| compound | case | theory | remark | log10 of the uptake rate ratio, TiN(100) versus SiO2, 150 °C |
|---|---|---|---|---|
| bare TiN(100) vs. a-SiO2, σ(OH) = 4.1 nm⁻² | initial uptake of trimethylaluminium with no inhibitor, precursor at 10 Pa | transition-state theory on rev-vdW-DF2//r2SCAN+rVV10 (no better than guessing on published processes) | this method missed its lab check on sticking probabilities; first steps on ideal surfaces, not a film's selectivity; one patch of a glass that a learned potential made; the slab has a lower form; this approach missed its lab check on selectivity; uptake on TiN(100) may be too high | 0.0 |